First-principles data

r2SCAN+SOC predicts that a Hf atom occupying a Sc lattice site (Hf_Sc) (8-fold site) in Ir₅Sc₄Y (No. 123) (1-in-16 replacement) (remark: doubtful: it includes the strain energy of another functional's geometry) has a substitutional energy of -0.02 eV.
DFT-PBEsol predicts that an As atom occupying a S lattice site (As_S) (site 1 of 3) in GaMnLa₃S₇ (No. 173) (1-in-14 replacement) (remark: not the ground state) has a substitutional energy of 2.58 eV.
DFT-PBEsol predicts that a Si atom occupying a Ga lattice site (Si_Ga) (site 4 of 5) in AlGa₅P₂As₄ (No. 25) (1-in-10 replacement) has a substitutional energy of 1.27 eV.
SevenNet-0 (machine-learned potential) gives a W atom occupying a Zr lattice site (W_Zr) (site 1 of 2) in TiZr₂HfN₄ (No. 99) (1-in-8 replacement) a substitutional energy of 3.63 eV.